First-principles data

HSE06+D3(BJ) predicts that the orthorhombic LaOS(110) surface (Cmce) (d_slab = 13.4 Å) has an ionization potential of 4.0 eV.